Simulation summary

Compound & Space group & Case & Theory & Remark & Result \\
\hline
Sn2GeP4 & P21/m & - & PBEsol & without LO-TO splitting & highest optical phonon frequency at Γ 390 1/cm \\
Ti2NbCo8Cu & Pmm2 & +2% biaxial strain in the (001) plane & r²SCAN & - & longest center-to-vertex distance in the Co coordination polyhedron 2.771 Å; ε_⊥ (normal to the (001) plane) -1.850 % \\